Relaxed structures from a DFT study of an adatom of H on free-standing monolayer WSi2N4

They can include metastable forms and reference structures, such as a clean host or a free molecule. Learned potentials proposed many of the starting structures, and made any amorphous part.

A slab (HN144Si72W36, charge +1), relaxed in rev-vdW-DF2:
253
Lattice="17.4433 0 0 -8.7216 15.1063 0 0 0 23" pbc="T T F"
N 1.455 0.839 7.461
N 4.361 0.84 7.465
N 7.268 0.84 7.465
N 10.175 0.84 7.465
N 13.081 0.839 7.461
N 15.99 0.839 7.46
N 0.001 3.358 7.461
N 2.908 3.357 7.464
N 5.815 3.357 7.466
N 8.721 3.357 7.466
N 11.628 3.357 7.464
N 14.535 3.358 7.461
N -1.454 5.876 7.462
N 1.454 5.875 7.465
N 4.361 5.875 7.466
N 7.268 5.875 7.466
N 10.175 5.875 7.466
N 13.082 5.875 7.465
N -2.908 8.393 7.464
N 0 8.393 7.464
N 2.908 8.392 7.466
N 5.815 8.392 7.466
N 8.721 8.392 7.466
N 11.628 8.392 7.465
N -4.361 10.91 7.464
N -1.454 10.91 7.464
N 1.454 10.91 7.464
N 4.361 10.91 7.465
N 7.268 10.909 7.464
N 10.175 10.91 7.465
N -5.813 13.427 7.462
N -2.907 13.428 7.464
N 0 13.428 7.464
N 2.906 13.427 7.462
N 5.814 13.427 7.461
N 8.722 13.427 7.461
Si 0.001 1.679 7.945
Si 14.535 1.679 7.945
Si -1.454 4.198 7.947
Si -7.266 14.266 7.947
Si 4.359 14.266 7.947
Si 7.268 14.266 7.945
Si 2.908 1.679 7.952
Si 5.815 1.679 7.955
Si 8.721 1.679 7.955
Si 11.628 1.679 7.952
Si 1.455 4.197 7.952
Si 4.362 4.197 7.955
Si 7.268 4.197 7.956
Si 10.174 4.197 7.955
Si 13.081 4.197 7.952
Si -2.908 6.715 7.953
Si 0 6.715 7.953
Si 2.908 6.714 7.955
Si 5.815 6.714 7.956
Si 8.721 6.714 7.956
Si 11.628 6.714 7.955
Si -4.361 9.232 7.955
Si -1.454 9.232 7.954
Si 1.454 9.232 7.955
Si 4.361 9.231 7.955
Si 7.268 9.231 7.955
Si 10.175 9.231 7.955
Si -5.814 11.749 7.953
Si -2.907 11.749 7.954
Si 0 11.749 7.954
Si 2.907 11.749 7.953
Si 5.814 11.748 7.952
Si 8.722 11.748 7.952
Si -4.36 14.267 7.953
Si -1.454 14.267 7.955
Si 1.453 14.267 7.953
N 0.002 1.68 9.694
N 2.906 1.681 9.701
N 5.814 1.679 9.702
N 8.722 1.679 9.702
N 11.63 1.681 9.701
N 14.534 1.68 9.694
N -1.454 4.197 9.696
N 1.455 4.194 9.701
N 4.36 4.196 9.703
N 7.268 4.196 9.703
N 10.176 4.196 9.703
N 13.081 4.194 9.701
N -2.908 6.713 9.701
N 0 6.713 9.701
N 2.908 6.713 9.702
N 5.815 6.714 9.703
N 8.721 6.714 9.703
N 11.628 6.713 9.702
N -4.361 9.231 9.701
N -1.454 9.231 9.701
N 1.454 9.231 9.701
N 4.362 9.232 9.702
N 7.268 9.232 9.703
N 10.174 9.232 9.702
N -5.815 11.749 9.7
N -2.908 11.75 9.701
N 0 11.75 9.701
N 2.908 11.749 9.7
N 5.817 11.749 9.701
N 8.719 11.749 9.701
N -7.267 14.266 9.696
N -4.361 14.268 9.7
N -1.454 14.268 9.701
N 1.454 14.268 9.7
N 4.36 14.266 9.696
N 7.268 14.265 9.694
W -1.454 2.521 10.94
W -8.719 15.105 10.94
W 5.811 15.105 10.94
W 2.908 0 10.952
W 5.815 0 10.954
W 8.721 0 10.954
W 11.628 0 10.951
W 1.454 2.518 10.954
W 4.361 2.518 10.955
W 7.268 2.518 10.955
W 10.175 2.518 10.955
W 13.082 2.518 10.954
W -2.908 5.036 10.952
W 0.001 5.036 10.952
W 2.908 5.036 10.955
W 5.815 5.036 10.955
W 8.721 5.036 10.955
W 11.628 5.036 10.955
W -4.361 7.553 10.954
W -1.454 7.553 10.953
W 1.454 7.553 10.954
W 4.361 7.553 10.955
W 7.268 7.553 10.955
W 10.175 7.553 10.955
W -5.815 10.071 10.954
W -2.907 10.071 10.953
W 0 10.071 10.953
W 2.907 10.071 10.954
W 5.815 10.07 10.955
W 8.721 10.07 10.955
W -7.268 12.588 10.952
W -4.361 12.589 10.953
W -1.454 12.589 10.953
W 1.454 12.589 10.953
W 4.361 12.588 10.952
W 7.268 12.588 10.954
N -0.023 1.666 12.201
N 2.906 1.677 12.209
N 5.814 1.678 12.208
N 8.722 1.678 12.208
N 11.63 1.677 12.209
N 14.559 1.666 12.201
N -1.454 4.192 12.201
N 1.451 4.196 12.209
N 4.36 4.196 12.209
N 7.268 4.196 12.208
N 10.176 4.196 12.209
N 13.085 4.196 12.209
N -2.907 6.713 12.206
N 0 6.713 12.206
N 2.907 6.714 12.208
N 5.814 6.714 12.208
N 8.722 6.714 12.208
N 11.629 6.714 12.208
N -4.361 9.232 12.207
N -1.454 9.231 12.206
N 1.454 9.232 12.207
N 4.361 9.232 12.208
N 7.268 9.232 12.209
N 10.175 9.232 12.208
N -2.908 11.75 12.206
N 0 11.75 12.206
N -5.816 11.75 12.206
N 2.908 11.75 12.206
N 5.814 11.752 12.209
N 8.722 11.752 12.209
N -7.272 14.269 12.201
N -4.362 14.268 12.206
N -1.454 14.267 12.207
N 1.455 14.268 12.206
N 4.364 14.269 12.201
N 7.268 14.293 12.201
Si 0.074 1.721 13.903
Si 14.462 1.721 13.904
Si -1.454 4.208 13.938
Si -2.908 6.719 13.949
Si 0.001 6.719 13.949
Si -1.454 9.233 13.95
Si -5.811 11.746 13.949
Si -2.906 11.749 13.95
Si -0.001 11.749 13.95
Si 2.904 11.746 13.949
Si 7.268 14.181 13.903
Si -7.258 14.261 13.938
Si -4.356 14.266 13.949
Si 1.449 14.266 13.949
Si 4.35 14.261 13.938
Si 2.927 1.683 13.951
Si 5.819 1.679 13.952
Si 8.717 1.679 13.952
Si 11.609 1.683 13.95
Si 1.468 4.211 13.951
Si 4.367 4.2 13.952
Si 7.268 4.197 13.953
Si 10.169 4.2 13.952
Si 13.069 4.211 13.95
Si 2.91 6.717 13.952
Si 5.815 6.713 13.953
Si 8.721 6.713 13.953
Si 11.626 6.717 13.952
Si -4.36 9.232 13.951
Si 1.453 9.232 13.951
Si 4.359 9.227 13.952
Si 7.268 9.225 13.952
Si 10.177 9.227 13.952
Si 5.809 11.73 13.951
Si 8.728 11.73 13.951
Si -1.454 14.266 13.951
N 1.458 0.839 14.448
N 4.365 0.837 14.448
N 7.268 0.838 14.446
N 10.171 0.837 14.448
N 13.079 0.839 14.448
N 0.002 3.361 14.448
N 2.909 3.358 14.448
N 5.815 3.357 14.447
N 8.721 3.357 14.447
N 11.627 3.358 14.448
N 14.534 3.36 14.448
N -1.454 5.874 14.444
N 1.454 5.879 14.448
N 4.361 5.876 14.447
N 7.268 5.875 14.447
N 10.175 5.876 14.447
N 13.082 5.879 14.448
N -2.907 8.393 14.445
N -0.001 8.393 14.445
N 2.906 8.393 14.446
N 5.814 8.392 14.447
N 8.722 8.392 14.447
N 11.63 8.393 14.446
N -4.36 10.91 14.445
N -1.454 10.91 14.444
N 1.453 10.91 14.445
N 4.357 10.907 14.448
N 7.268 10.908 14.448
N 10.179 10.907 14.448
N -5.815 13.428 14.444
N -2.907 13.427 14.445
N 0 13.427 14.445
N 2.908 13.428 14.444
N 5.812 13.424 14.448
N 8.724 13.424 14.448
N 15.99 0.839 14.503
H 15.99 0.838 15.54

A slab (HN144Si72W36, net moment 1 μB), relaxed in rev-vdW-DF2:
253
Lattice="17.4433 0 0 -8.7216 15.1063 0 0 0 23" pbc="T T F"
N 1.453 0.839 6.989
N 4.36 0.84 6.991
N 7.268 0.84 6.99
N 10.176 0.84 6.991
N 13.083 0.839 6.989
N 15.99 0.845 6.969
N 0 3.358 6.987
N 2.907 3.356 6.991
N 5.814 3.357 6.99
N 8.721 3.357 6.99
N 11.629 3.356 6.991
N 14.536 3.358 6.987
N -1.454 5.876 6.986
N 1.454 5.875 6.988
N 4.361 5.874 6.99
N 7.268 5.875 6.99
N 10.175 5.874 6.99
N 13.082 5.875 6.988
N -2.907 8.392 6.986
N 0 8.392 6.986
N 2.908 8.392 6.988
N 5.815 8.393 6.991
N 8.721 8.393 6.991
N 11.628 8.392 6.988
N -4.36 10.91 6.986
N -1.454 10.91 6.986
N 1.453 10.91 6.986
N 4.36 10.909 6.987
N 7.268 10.911 6.989
N 10.176 10.909 6.987
N -5.813 13.427 6.987
N -2.907 13.428 6.988
N 0 13.428 6.989
N 2.906 13.427 6.987
N 5.809 13.425 6.969
N 8.727 13.425 6.969
Si 7.268 14.267 7.449
Si -0.002 1.678 7.484
Si 2.906 1.677 7.488
Si 5.814 1.679 7.487
Si 8.722 1.679 7.487
Si 11.631 1.677 7.488
Si 14.538 1.678 7.484
Si -1.454 4.197 7.483
Si 1.453 4.196 7.486
Si 4.361 4.196 7.487
Si 7.268 4.196 7.487
Si 10.175 4.196 7.487
Si 13.083 4.196 7.486
Si -2.907 6.714 7.484
Si 0 6.714 7.484
Si 2.907 6.714 7.485
Si 5.815 6.714 7.487
Si 8.721 6.714 7.487
Si 11.629 6.714 7.485
Si -4.361 9.232 7.484
Si -1.454 9.232 7.483
Si 1.453 9.232 7.484
Si 4.361 9.232 7.486
Si 7.268 9.234 7.487
Si 10.175 9.232 7.486
Si -5.814 11.749 7.483
Si -2.907 11.749 7.484
Si 0 11.749 7.484
Si 2.907 11.749 7.483
Si 5.814 11.751 7.484
Si 8.722 11.751 7.484
Si -7.269 14.266 7.484
Si -4.361 14.267 7.486
Si -1.454 14.267 7.485
Si 1.454 14.267 7.486
Si 4.362 14.266 7.484
N -0.003 1.683 9.228
N 2.905 1.677 9.232
N 5.814 1.679 9.23
N 8.722 1.679 9.23
N 11.632 1.677 9.232
N 14.539 1.683 9.228
N -1.454 4.2 9.227
N 1.453 4.196 9.23
N 4.361 4.195 9.23
N 7.268 4.196 9.231
N 10.175 4.195 9.23
N 13.083 4.196 9.23
N -2.907 6.716 9.227
N 0 6.716 9.227
N 2.907 6.714 9.229
N 5.815 6.715 9.23
N 8.721 6.714 9.23
N 11.629 6.714 9.229
N -4.359 9.231 9.227
N -1.454 9.232 9.227
N 1.452 9.231 9.227
N 4.36 9.232 9.23
N 7.268 9.235 9.232
N 10.176 9.232 9.23
N -5.811 11.747 9.227
N -2.906 11.748 9.227
N -0.001 11.748 9.227
N 2.904 11.747 9.227
N 5.809 11.75 9.228
N 8.727 11.75 9.228
N -7.266 14.262 9.228
N -4.361 14.267 9.23
N -1.454 14.267 9.229
N 1.454 14.267 9.23
N 4.359 14.262 9.228
N 7.268 14.267 9.183
W 5.815 0 10.481
W 8.721 0 10.481
W -1.454 2.522 10.478
W 1.449 2.518 10.481
W 4.358 2.516 10.482
W 7.268 2.517 10.482
W 10.179 2.516 10.482
W 13.088 2.518 10.481
W -2.907 5.038 10.479
W 0 5.038 10.479
W 2.907 5.036 10.48
W 5.814 5.036 10.482
W 8.722 5.036 10.482
W 11.629 5.036 10.481
W -4.36 7.554 10.48
W -1.454 7.554 10.48
W 1.453 7.554 10.48
W 4.36 7.553 10.481
W 7.268 7.557 10.482
W 10.176 7.553 10.481
W -5.812 10.07 10.479
W -2.906 10.07 10.48
W -0.001 10.07 10.48
W 2.905 10.07 10.479
W 5.812 10.075 10.481
W 8.724 10.075 10.481
W -7.264 12.586 10.478
W -4.359 12.587 10.479
W -1.454 12.588 10.48
W 1.452 12.587 10.479
W 4.357 12.586 10.478
W 7.268 12.613 10.472
W -5.817 15.102 10.481
W 2.91 15.102 10.481
W 5.836 15.094 10.473
W 8.7 15.094 10.472
N 7.268 14.267 11.633
N -0.012 1.672 11.73
N 2.902 1.675 11.733
N 5.814 1.678 11.733
N 8.723 1.678 11.733
N 11.634 1.675 11.732
N 14.548 1.672 11.73
N -1.454 4.201 11.729
N 1.453 4.198 11.729
N 4.359 4.196 11.733
N 7.268 4.196 11.734
N 10.177 4.196 11.733
N 13.083 4.198 11.729
N -2.907 6.715 11.732
N 0 6.715 11.732
N 2.907 6.714 11.732
N 5.814 6.715 11.733
N 8.722 6.715 11.733
N 11.629 6.714 11.732
N -4.36 9.231 11.732
N -1.454 9.232 11.732
N 1.452 9.231 11.732
N 4.359 9.231 11.729
N 7.268 9.238 11.733
N 10.177 9.231 11.729
N -5.811 11.747 11.729
N -2.906 11.748 11.732
N -0.001 11.748 11.732
N 2.904 11.747 11.729
N 5.814 11.763 11.73
N 8.722 11.763 11.73
N -7.28 14.26 11.73
N -4.36 14.266 11.729
N -1.454 14.267 11.732
N 1.453 14.266 11.729
N 4.373 14.26 11.73
Si -0.017 1.655 13.473
Si 2.899 1.674 13.478
Si 5.812 1.677 13.478
Si 8.724 1.677 13.478
Si 11.637 1.674 13.478
Si 14.553 1.655 13.473
Si -1.454 4.19 13.475
Si 1.449 4.191 13.474
Si 4.359 4.195 13.478
Si 7.268 4.196 13.478
Si 10.177 4.195 13.478
Si 13.087 4.191 13.474
Si -2.907 6.712 13.476
Si 0 6.712 13.476
Si 2.907 6.714 13.477
Si 5.814 6.717 13.478
Si 8.721 6.717 13.478
Si 11.629 6.714 13.477
Si -4.362 9.233 13.476
Si -1.454 9.232 13.476
Si 1.455 9.233 13.476
Si 4.363 9.238 13.474
Si 7.268 9.241 13.478
Si 10.173 9.238 13.474
Si -2.909 11.75 13.476
Si 0.002 11.75 13.476
Si -5.82 11.753 13.475
Si 2.913 11.753 13.475
Si 5.826 11.775 13.473
Si 8.709 11.776 13.473
Si -7.297 14.265 13.473
Si -4.368 14.266 13.474
Si -1.454 14.267 13.477
Si 1.461 14.266 13.474
Si 4.39 14.265 13.473
N 1.446 0.835 13.974
N 4.357 0.839 13.971
N 7.268 0.839 13.973
N 10.179 0.838 13.971
N 13.09 0.835 13.974
N 15.989 0.856 14.04
N -0.001 3.349 13.961
N 14.537 3.349 13.961
N 2.905 3.354 13.971
N 5.814 3.357 13.974
N 8.722 3.356 13.974
N 11.631 3.354 13.971
N -1.454 5.872 13.971
N 1.453 5.872 13.971
N 4.361 5.875 13.973
N 7.268 5.876 13.974
N 10.175 5.875 13.973
N 13.083 5.872 13.971
N -2.908 8.392 13.972
N 0.001 8.392 13.972
N 2.909 8.394 13.971
N 5.815 8.396 13.971
N 8.72 8.396 13.971
N 11.627 8.394 13.971
N -4.363 10.912 13.971
N -1.454 10.911 13.972
N 1.456 10.912 13.971
N 4.368 10.915 13.96
N 7.268 10.919 13.974
N 10.168 10.915 13.96
N -5.822 13.432 13.96
N -2.909 13.429 13.971
N 0.002 13.429 13.971
N 2.915 13.431 13.96
N 5.8 13.42 14.04
N 8.736 13.42 14.04
Si 7.268 14.267 14.549
H 7.268 14.267 16.031

A slab (HN144Si72W36, charge -1), relaxed in rev-vdW-DF2:
253
Lattice="17.4433 0 0 -8.7216 15.1063 0 0 0 23" pbc="T T F"
N 1.454 0.839 7.001
N 4.361 0.839 7.003
N 7.268 0.839 7.003
N 10.175 0.839 7.003
N 13.082 0.839 7.001
N 15.99 0.845 6.984
N 0 3.358 6.999
N 2.907 3.357 7.003
N 5.814 3.357 7.003
N 8.722 3.357 7.003
N 11.629 3.357 7.003
N 14.536 3.358 6.999
N -1.454 5.876 7
N 1.454 5.875 7.001
N 4.361 5.875 7.003
N 7.268 5.875 7.003
N 10.175 5.875 7.003
N 13.082 5.875 7.002
N -2.907 8.392 7.001
N 0 8.392 7.001
N 2.907 8.392 7.002
N 5.815 8.392 7.003
N 8.722 8.392 7.003
N 11.629 8.392 7.002
N -4.36 10.91 7
N -1.454 10.91 7.001
N 1.453 10.91 7
N 4.36 10.909 7
N 7.268 10.91 7.001
N 10.176 10.909 7
N -5.813 13.427 7
N -2.907 13.428 7.002
N 0 13.428 7.002
N 2.906 13.427 7
N 5.81 13.425 6.984
N 8.726 13.425 6.984
Si -0.002 1.677 7.508
Si 2.905 1.677 7.508
Si 5.813 1.678 7.507
Si 8.723 1.678 7.507
Si 11.631 1.677 7.508
Si 14.538 1.677 7.508
Si -1.454 4.195 7.505
Si 1.452 4.195 7.506
Si 4.36 4.196 7.507
Si 7.268 4.196 7.507
Si 10.176 4.196 7.507
Si 13.084 4.195 7.506
Si -2.907 6.714 7.505
Si 0 6.714 7.505
Si 2.907 6.714 7.506
Si 5.814 6.715 7.507
Si 8.722 6.715 7.507
Si 11.629 6.714 7.506
Si -4.361 9.232 7.505
Si -1.454 9.232 7.505
Si 1.454 9.232 7.505
Si 4.361 9.233 7.506
Si 7.268 9.234 7.508
Si 10.175 9.233 7.506
Si -5.815 11.75 7.505
Si -2.908 11.749 7.505
Si 0 11.749 7.505
Si 2.908 11.75 7.505
Si 5.815 11.752 7.508
Si 8.721 11.752 7.508
Si -7.27 14.266 7.508
Si -4.363 14.266 7.506
Si -1.454 14.267 7.506
Si 1.455 14.266 7.506
Si 4.363 14.266 7.508
Si 7.268 14.267 7.478
N -0.003 1.679 9.245
N 2.907 1.678 9.248
N 5.814 1.679 9.248
N 8.722 1.679 9.248
N 11.629 1.678 9.248
N 14.539 1.679 9.245
N -1.454 4.198 9.245
N 1.453 4.196 9.246
N 4.361 4.196 9.248
N 7.268 4.196 9.248
N 10.175 4.196 9.248
N 13.083 4.195 9.246
N -2.907 6.714 9.246
N 0 6.715 9.246
N 2.907 6.714 9.246
N 5.815 6.714 9.248
N 8.721 6.714 9.248
N 11.629 6.714 9.246
N -4.36 9.231 9.246
N -1.454 9.232 9.246
N 1.453 9.231 9.246
N 4.361 9.232 9.246
N 7.268 9.232 9.248
N 10.175 9.232 9.246
N -5.813 11.749 9.245
N -2.907 11.749 9.246
N 0 11.749 9.246
N 2.906 11.749 9.245
N 5.812 11.752 9.245
N 8.724 11.752 9.245
N -7.269 14.264 9.245
N -4.362 14.267 9.246
N -1.454 14.267 9.247
N 1.454 14.267 9.246
N 4.362 14.264 9.245
N 7.268 14.267 9.207
W 2.902 -0.001 10.501
W 5.813 -0.001 10.5
W 8.723 -0.001 10.5
W 11.634 -0.001 10.5
W -1.454 2.516 10.498
W 1.45 2.514 10.5
W 4.359 2.517 10.501
W 7.268 2.517 10.501
W 10.177 2.516 10.501
W 13.086 2.514 10.5
W -2.907 5.035 10.499
W 0 5.035 10.499
W 2.906 5.035 10.499
W 5.814 5.036 10.501
W 8.722 5.036 10.501
W 11.63 5.035 10.499
W -4.361 7.553 10.499
W -1.454 7.553 10.499
W 1.453 7.553 10.499
W 4.361 7.555 10.499
W 7.268 7.556 10.501
W 10.175 7.555 10.5
W -5.815 10.072 10.499
W -2.907 10.071 10.499
W 0 10.071 10.499
W 2.908 10.072 10.499
W 5.816 10.076 10.5
W 8.72 10.076 10.5
W -7.27 12.59 10.499
W -4.362 12.589 10.499
W -1.454 12.588 10.499
W 1.455 12.589 10.499
W 4.362 12.589 10.499
W 7.268 12.618 10.495
W 5.84 15.091 10.495
W 8.696 15.091 10.495
N 7.268 14.267 11.695
N -0.01 1.669 11.755
N 2.904 1.677 11.754
N 5.814 1.678 11.753
N 8.722 1.678 11.753
N 11.632 1.677 11.754
N 14.546 1.669 11.755
N -1.454 4.198 11.751
N 1.454 4.196 11.751
N 4.36 4.196 11.753
N 7.268 4.196 11.754
N 10.176 4.196 11.753
N 13.083 4.196 11.751
N -2.907 6.714 11.752
N 0 6.714 11.752
N 2.907 6.714 11.752
N 5.814 6.715 11.753
N 8.722 6.715 11.753
N 11.629 6.714 11.752
N -4.36 9.232 11.752
N -1.454 9.232 11.752
N 1.453 9.232 11.752
N 4.361 9.232 11.751
N 7.268 9.235 11.754
N 10.175 9.232 11.752
N -5.813 11.749 11.751
N -2.907 11.749 11.752
N 0 11.749 11.752
N 2.906 11.748 11.751
N 5.818 11.763 11.755
N 8.718 11.763 11.755
N -7.282 14.263 11.755
N -4.361 14.267 11.752
N -1.454 14.267 11.752
N 1.454 14.267 11.752
N 4.374 14.263 11.755
Si -0.017 1.657 13.491
Si 2.898 1.673 13.496
Si 5.811 1.677 13.495
Si 8.724 1.677 13.495
Si 11.638 1.673 13.496
Si 14.552 1.657 13.491
Si -1.454 4.189 13.494
Si 1.448 4.191 13.492
Si 4.358 4.195 13.495
Si 7.268 4.196 13.495
Si 10.178 4.195 13.495
Si 13.088 4.191 13.492
Si -2.907 6.712 13.494
Si 0 6.712 13.494
Si 2.906 6.714 13.494
Si 5.814 6.717 13.495
Si 8.722 6.717 13.495
Si 11.63 6.714 13.494
Si -4.362 9.233 13.495
Si -1.454 9.232 13.495
Si 1.455 9.233 13.494
Si 4.363 9.239 13.492
Si 7.268 9.242 13.496
Si 10.173 9.239 13.493
Si -5.821 11.753 13.494
Si -2.909 11.75 13.495
Si 0.002 11.75 13.495
Si 2.913 11.753 13.494
Si 5.825 11.775 13.491
Si 8.711 11.775 13.491
Si -7.295 14.264 13.491
Si -4.368 14.265 13.493
Si -1.454 14.266 13.495
Si 1.461 14.265 13.493
Si 4.388 14.264 13.491
N 1.447 0.836 14.001
N 4.358 0.839 13.996
N 7.268 0.839 13.996
N 10.178 0.839 13.996
N 13.089 0.835 14.001
N 0 3.352 13.988
N 2.905 3.355 13.996
N 5.814 3.357 13.997
N 8.722 3.357 13.997
N 11.631 3.355 13.996
N 14.536 3.352 13.989
N -1.454 5.873 13.996
N 1.454 5.873 13.996
N 4.361 5.875 13.996
N 7.268 5.875 13.997
N 10.175 5.875 13.996
N 13.082 5.873 13.996
N -2.908 8.392 13.996
N 0 8.392 13.996
N 2.908 8.393 13.996
N 5.815 8.395 13.996
N 8.721 8.395 13.996
N 11.628 8.393 13.996
N -4.362 10.911 13.996
N -1.454 10.911 13.996
N 1.455 10.911 13.996
N 4.365 10.912 13.988
N 7.268 10.918 14.001
N 10.171 10.912 13.988
N -5.819 13.431 13.988
N -2.908 13.429 13.996
N 0.001 13.429 13.996
N 2.912 13.431 13.989
N 15.989 0.869 14.071
N 5.789 13.413 14.071
N 8.747 13.414 14.071
Si 7.268 14.267 14.527
H 7.268 14.267 16.016
